When SnGeO3 (space group R-3) is calculated with HSE06+D3, the net magnetic moment μ is 0.00 μ_B/atom.